DFT results

formula, space group, method, remark, result
Co3RuNi4Si4, Cc, GGA-PBEsol, -, volume 10.8 Å³/atom
MgCdZn2O4, Pmm2, GGA-PBEsol, doubtful, hole mass (harmonic mean over directions) 0.530 m_e
Ag₂CeN₂ (silver cerium nitride), P3̄m1, PET-OMat-S (machine-learned potential), -, bulk modulus 109 GPa
Ti₂SnN (titanium tin nitride), P6₃/mmc, GGA-PBEsol, -, energy of formation -1.22 eV/atom